First-principles data

* adsorbate-free CoSi2(111) cut to expose an intact Si-Co-Si sandwich layer, surface Si atom (bonded to 4 Co and 2 Si, and to O of the adsorbate; 1.3 Å below the adsorbate-free surface's top heavy atom; one of 2 alike) beside reacted O2 (split into 2 × O (on Si)), coverage 0.91 per nm²: r2SCAN+rVV10 (remark: other products may be lower) shortest bond length Si-Co 2.25 Å, longest bond length Si-Co 2.50 Å, shortest bond length Si-Si 2.50 Å, longest bond length Si-Si 2.59 Å, bond length Si-O (to the adsorbate) 1.68 Å